crystal & space group & case & method & result & experiment \\
\hline
KAlO$_{2}$ & P$\bar{3}$m1, trigonal & - & SevenNet-0 (machine-learned potential) & formation energy -2.35 eV/atom & KAlO2 (Pbca): formation enthalpy = -1141 kJ/mol (298 K) \\
ScCdGaAl & Pmmm, orthorhombic & - & r²SCAN+SOC & average DOS within approximately ±0.2 eV of the Fermi level 0.301 states/eV per atom; average v$_{F}$ 8.080 10⁵ m/s & - \\
Na2TlPBr6 & R-3 & - & AM05 & formation energy -0.93 eV/atom & - \\
MnNi3Ga2 & P-3m1 & -1.5% biaxial strain in the (0001) plane & HSE06 & net magnetization 1.05 μB/atom & - \\
MgZnSi$_{2}$Sb$_{3}$P & P1, triclinic & -0.8% uniaxial strain along [001] & PBEsol & ΔE vs. the undeformed cell 0.397 meV per atom; applied uniaxial stress (σ > 0 for tension) -0.612 GPa & - \\
HfTa3Ga4Sb4 & I4mm & - & HISS & volume 19.2 Å^3/atom & - \\
Mo$_{2}$SiGe & Cmmm, orthorhombic & - & PBEsol+DMFT & maximum dynamically screened moment of a d shell in the paramagnetic state 0.178 μB; largest instantaneous d-shell magnetic moment 1.747 μB; mass enhancement factor 1.144 & - \\
PbSnTeSe & P2$_{1}$/m, monoclinic & +1.2% shear strain between [100] and [010] & HISS+SOC & computed bandgap 0.63 eV & - \\